Calculations on interstitial N next to a vacancy of Zr in Zr4Al3 in P6/mmm (vacancy on the 2d Zr site) with DFT (r2SCAN) (remark: probably only metastable against splitting into two defects) yield a defect relaxation volume (189-site supercell) of 1.1 Å3, a nearest defect atom–Zr distance of 2.12 Å, a N defect to vacant-site-center distance of 1.65 Å and a Bader charge on the N point-defect atom of -1.69 e.
With r2SCAN+rVV10, we obtain for an isolated Sb adatom on Hf(0001) (remark: this method missed its lab check on barriers; the slab's magnetism may be an artefact) a minimum activation energy for surface diffusion by hopping of 0.102 eV.
With DFT (r2SCAN), we obtain for the metal atom (of those within 4 Å) whose 1s level changes most at an O vacancy (charge +2) in amorphous In-Ga-Zn oxide (In:Ga:Zn = 10:1:1) (remark: such values missed their lab check; a learned potential made the glass; some sites aren't minima in HSE06; some sites include a lasting rearrangement of the glass) an average magnitude of C_Q(⁶⁷Zn) over 5 such Zn sites of 30.8 MHz, a smallest absolute ⁶⁷Zn NQCC (C_Q) of 5 sites with Zn in that position of 22.0 MHz, a max abs(C_Q) of ⁶⁷Zn over 5 sites where the atom is Zn of 49.9 MHz and a ⁶⁷Zn NQCC (C_Q) magnitude scatter (1σ, N = 5 Zn sites) of 11.5 MHz.
With DFT (r2SCAN), we obtain for an N dangling bond backed by two Ga and one Al, with the N replaced by O, near the Si3N4/polar Al0.25Ga0.75N interfaces (1.1 Å into the Al0.25Ga0.75N from interface 2, the N face, (000-1), of Al0.25Ga0.75N against Si3N4) (remark: one site in one model; shallow levels aren't counted) an equilibrium defect charge state across the full band gap of Al0.25Ga0.75N of 0.00 e.
With DFT (PBEsol), we obtain for argon at an interstitial site in C in Fd-3m, No. 227 (neutral) (remark: from a small supercell, whose images affect the defect strongly) a dNN(Ar–C) of 1.47 Å, a bond-stretching force constant k between Ar and its nearest C neighbor of 49.6 eV/Å², an interatomic distance r(Ar–C) to the 2nd through 3rd closest C atoms of 1.68 Å and an Ar–C stretching force constant for the 2nd to 3rd nearest C atoms of 17.1 eV/Å².
Calculations on Au on Zn's site in wurtzite ZnO in P63mc (net spin 1 μB at charge 0 and 0 μB at charge -1) with DD-r2SCAN (remark: such values missed their lab check) yield an energy released on relaxing charge state 0 from the equilibrium geometry of charge state -1 to its own of 0.85 eV, a HR factor, q = 0, starting at the q = -1 geometry of 32, a 1D effective phonon energy ħΩ, charge 0, 0/-1 CCD of 22 meV, an energy released on relaxing charge state -1 from the equilibrium geometry of charge state 0 to its own of 1.00 eV, a HR factor, q = -1, starting at the q = 0 geometry of 50 and a 1D effective phonon energy ħΩ, charge -1, 0/-1 CCD of 17 meV.
Calculations on an ordered monolayer of the carboxylic acid C19H38O2 (R-COOH → RCOO* + ½ H2, R = octadecyl) on bare NiAl(110) (3.46 molecules per nm², 2 per cell) with BEEF-vdW on rev-vdW-DF2 geometries (remark: this kind of calculation missed its lab check; such changes were mostly too negative) yield a change in work function after coating (Δφ) of -1.51 eV.
Calculations on the gas-phase protolysis NbH3Cp2 + N2H4 → NbH3(NH2NH)Cp + CpH with ωB97M-V//ωB97X-D3(BJ) yield a quantum tunnelling correction factor at 100 °C from the Eckart model for the highest transition state of 2.3, a quantum tunnelling correction factor at 200 °C from the Eckart model for the highest transition state of 1.7, a quantum tunnelling correction factor at 300 °C from the Eckart model for the highest transition state of 1.4 and a quantum tunnelling correction factor at 400 °C from the Eckart model for the highest transition state of 1.3.
With ωB97M-V//ωB97X-D3(BJ), we obtain for gaseous Ti(NMe2)3(O2CH) (name: tris(dimethylamido)(formato)titanium) a N 2p AO contribution to the ionized MO (vertical ionization) of 64 %, a H 1s AO contribution to the ionized MO (vertical ionization) of 16 %, a Ti 3d AO contribution to the ionized MO (vertical ionization) of 13 % and a r.m.s. radius of the orbital that loses an electron on vertical ionisation of 1.6 Å.
Calculations on Hf(NH2)Cl2(a) → Hf(NH)Cl2(a) + H(a) on HfN(100)-Hf/N with harmonic transition-state theory on RPBE//rev-vdW-DF2 (remark: the barrier may be too low, as DFT didn't follow the whole path) yield a decadic logarithm of the forward rate coefficient in s⁻¹ at 200 °C of 7.1, a decadic logarithm of the forward rate coefficient in s⁻¹ at 300 °C of 8.1, a decadic logarithm of the forward rate coefficient in s⁻¹ at 400 °C of 8.8 and a log10 of the reverse reaction rate per site in s⁻¹ at unit coverages and 300 °C of 2.7.
With DD-RSH-CAM, we obtain for Re on Zr's site in ZrSiO4 in I41/amd a nearest-neighbour distance dNN of Re (neighbour: O), charge 0 of 2.01 Å, an off-center displacement of Re (charge state 0) of 0.36 Å, a nearest-neighbour distance dNN of Re (neighbour: O), charge -1 of 2.06 Å, an off-center displacement of Re (charge state -1) of 0.40 Å, a nearest-neighbour distance dNN of Re (neighbour: O), charge -2 of 2.11 Å and an off-center displacement of Re (charge state -2) of 0.61 Å.
With DFT (r2SCAN), we obtain for Hf on Y's site next to N on O's site in cubic Y2O3 in Ia-3 (charge 0, on the Y site with 6 O at 2.25 to 2.33 Å, atom: Hf with 1 N at 2.03 Å and 5 O at 2.12 to 2.24 Å, part of the defect) a ground-state partial charge on hafnium from Bader analysis of 2.51 e.
Calculations on carbon replacing boron in BN in F-43m, No. 216 (net spin 1 μB at charge 0 and 0 μB at charge -1) with DFT (r2SCAN) (remark: one charge is never the lowest (negative U); from an extrapolated curve; such barriers missed their lab check, and real ones can be far lower) yield an Eb,p (classical, CC diagram, q = -1 before capture) of 0.76 eV.
Calculations on a C atom (bonded to H, O and 2 C) of intact adsorbed AlMe2(OiPr) on clean (-111)-oriented monoclinic ZrO2 surface (coverage 0.75 per nm²) with r2SCAN ΔSCF on r2SCAN+rVV10 geometries (remark: not checked against measurements) yield a C 1s CLS (zero at C attached to H, O and 2 C in gas-phase Me2AlOiPr) of -0.33 eV, an initial-state part of the C 1s shift (relative to C bonded to H, O and 2 C in gaseous AlMe2(OiPr)) of 0.89 eV and a final-state relaxation contribution to the C 1s core-level shift, referenced to C bonded to H, O and 2 C in the free AlMe2(OiPr) molecule of -1.22 eV.
With LAK on r2SCAN geometries, we obtain for an O atom (neighbours Ga at 1.82 Å (which has 4 O), Ga at 1.88 Å (5 O), In at 2.10 Å (6 O); 3.42 Å from the defect) at an O vacancy holding two H (charge 0; as two H on metals; the missing O was bonded to 3 In and 1 Ga; nearest metals In at 2.1 Å, Ga at 2.2 Å, In at 2.4 Å, In at 2.4 Å and Ga at 3.7 Å) in non-crystalline In–Ga–Zn oxide with [In]:[Ga]:[Zn] = 3:2:1 (remark: such values missed their lab check; a learned potential made the glass; the sign means little, as η is near 1) an oxygen-17 quadrupolar coupling C_Q of 3.43 MHz and an electric-field-gradient (EFG) asymmetry η of 0.96.
With ωB97X-D3(BJ), we obtain for the transition state of the gas-phase ligand exchange Ti(CH3)2Cp2 + AlH3 → TiH(CH3)2Cp + AlH2Cp (singlet path, step 1 of 2) a magnitude of ν_imag of 201 cm^-1, a bond length d_Ti–Al of the additional bond between the two reacting species of 3.23 Å, a Ti-Al Mayer bond order (extra bond between the reactants) of 0.15, a bond length d_H–Al of the additional bond between the two reacting species of 2.11 Å, a H-Al Mayer bond order (extra bond between the reactants) of 0.12 and a Hirshfeld partial charge summed over the first reactant's atoms of 0.14 e.
Calculations on a Ga atom (bonded to 4 O; 3.62 Å from the defect) at an O vacancy holding one H (charge -1; as H on metal; the missing O was bonded to 4 Ga; nearest metals Ga at 1.4 Å, Ga at 1.8 Å, Ga at 2.3 Å, Ga at 2.5 Å and Ga at 3.3 Å) in amorphous indium-gallium oxide (1:5 In:Ga) with LAK on r2SCAN geometries (remark: such values missed their lab check; a learned potential made the glass; it may ionize in a larger cell; metals trap two of the electrons, and in HSE06 such forms are almost never as stable as charge +1) yield a ⁷¹Ga quadrupole coupling constant (C_Q) of -21.3 MHz.
With RPBE ΔSCF on r2SCAN+rVV10 geometries, we obtain for an In atom (bonded to Si of the surface) of reacted InCl3 (split into In (on Si) and 3 × Cl (on Ti)) on bare C54-TiSi2(001) (coverage 0.64 per nm²) (remark: its lab check passed, but had no case like this; the thin slab distorts; the surface is metastable, as it has a lower form; its calibration, in a metal, may not carry over; other products may be lower) an In 3d5/2 binding energy (referenced to the Fermi level, calibrated to one measured line) of 444.50 eV.
Calculations on a Ga atom (bonded to 4 O; 2.96 Å from the defect) at interstitial H (charge -1; as H on metal; nearest metals Zn at 1.6 Å, Ga at 2.6 Å, Zn at 2.7 Å, Zn at 3.0 Å and Ga at 3.0 Å) in amorphous gallium-zinc oxide (1:5 Ga:Zn) with DFT (r2SCAN) (remark: such values missed their lab check; a learned potential made the glass; usually not the lowest form at this charge; includes a lasting rearrangement of the glass; the sign means little, as η is near 1) yield a ⁷¹Ga quadrupole coupling constant (C_Q) of 11.4 MHz and an electric-field-gradient (EFG) asymmetry η of 0.97.
With ωB97M-V//ωB97X-D3(BJ), we obtain for the gas-phase dissociation Ti(OMe)4(SMe2)⁺ → Ti(OMe)4⁺ + Me2S (remark: not checked against measurements) a dissociation energy (T = 0 K) of 1.51 eV.
Calculations on a surface O atom (bonded to H and 2 La, and to Ta of the adsorbate; donating an H bond to O; 0.1 Å above the adsorbate-free surface's top heavy atom) beside the adsorbed product of the step O-H* + Ta(NMe2)5 → O-Ta(NMe2)4* + HNMe2 on hydroxylated (0001) surface of hexagonal La2O3 with 10.0 OH groups per nm² (coverage 0.83 per nm²) with r2SCAN on r2SCAN+rVV10 geometries (remark: one of several forms of this termination; the surface is metastable, as it has a lower form; the product may have lower forms; a little less sure, as it converged slowly) yield a net Bader charge of the core-ionized oxygen atom, core-hole charge included of -0.87 e.
With ωB97X-D3(BJ), we obtain for the reactant complex of the gas-phase silylation InF3 + SiHCl3 → In(SiCl3)F2 + HF (singlet) a r_In–F (bond cleaved in the reaction) of 1.95 Å, an indium-fluorine bond order from Mayer analysis for the bond that the reaction breaks of 0.76, a r_H–Si (bond cleaved in the reaction) of 1.46 Å, a hydrogen-silicon bond order from Mayer analysis for the bond that the reaction breaks of 0.95, a r_In–Si (bond formed during the reaction) of 3.56 Å and an indium-silicon bond order from Mayer analysis for the bond that the reaction forms of 0.00.
With ωB97M-V//r2SCAN+rVV10, we obtain for the reaction Al* + 3 F* + 2 HNMe2(g) → Al vacancy + AlF(NMe2)2(g) + 2 HF(g) at a top Al atom (originally bonded to 5 F) on α-AlF3(11-20) (1.39 nm² cell) (remark: r2SCAN+rVV10 missed its lab check on which materials etch) an overall reaction energy, normalized per atom removed of 6.01 eV.
With r2SCAN+rVV10, we obtain for the band of the bend of OH bonded to Hf and Si (one mode per cell) at the reacting site after the step Hf-O-H* + Ti(OMe)4 → Hf-O-Ti(OMe)3* + MeOH (earlier: HfCl4 binds at O-H and loses Cl as HCl, then H2O replaces the grafted group's Cl with OH, releasing HCl (three times)) on OH-terminated α-cristobalite SiO2(101) with 4.9 single Si-OH groups per nm² (1.6 nm² cell) (remark: such values missed their lab check in r2SCAN+rVV10; the product may have lower forms) an ω_harm of 1015 cm^-1.